| crystal | space group | system | method | remark | formation energy for E_F in the middle of the band gap [eV] |
|---|---|---|---|---|---|
| Te2SeO7 | #31 | substitutional Al impurity at the Te site, Δμ from equilibrium with the host's decomposition products | r²SCAN+rVV10 with HSE06 band edges | further charges may be stable | 0.51 |
| MgPd2PtO6 | #65 | substitutional N impurity at the O site, Wyckoff 8p, x = 0.21, y = 0.37, z = 0, μ_i fixed by the competing phases the host would decompose into | r²SCAN with HSE06 band edges | - | 3.13 |
| ordered Hf0.25Zr0.75O2 | #1 | substitutional F impurity at the O site, at (0.34, 0.36, 0.4) on Wyckoff site 1a, growth optimized to form this defect | r²SCAN with HSE06 band edges | - | -1.52 |
| Mg3ZnO4 | Pm-3m | Cl on O's site, site 3d at 0.5 0 0, in the growth that favours it most | r²SCAN with HSE06 band edges | - | 2.62 |
| PtSnTe | #29 | vacant Pt site, optimal growth conditions for forming the defect | r²SCAN with HSE06 band edges | - | 1.96 |
| BaMo4O8(PO4)2 | #121 | O self-interstitial, optimal growth conditions for forming the defect | r²SCAN with HSE06 band edges | further charges may be stable | 2.11 |
| Ag2GeTeS2 | Imm2 | Ag vacancy, in the growth that favours it most | r²SCAN+rVV10 with HSE06 band edges | - | 0.38 |
| AgIn2AsS2 | #119 | substitutional O impurity at the As site, optimal growth conditions for forming the defect | r²SCAN+rVV10 with HSE06 band edges | further charges may be stable | 1.30 |
| stannite-type Cu2ZnGeSe4 | - | substitutional Sb impurity at the Ge site, optimal growth conditions for forming the defect | r²SCAN with HSE06 band edges | - | 1.05 |
| Ca4MgSi2N6 | #70 | vacant N site, 16f site at (0.12, 0.49, 0.12), most favorable growth conditions for the defect | r²SCAN with HSE06 band edges | - | 0.81 |
| AuOF | R-3 | N on O's site, in equilibrium with the phases into which the crystal would decompose | r²SCAN with HSE06 band edges | - | 3.18 |
| alpha-GeTe | - | substitutional Y impurity at the Ge site, optimal growth conditions for forming the defect | r²SCAN+rVV10 with HSE06 band edges | further charges may be stable | 1.06 |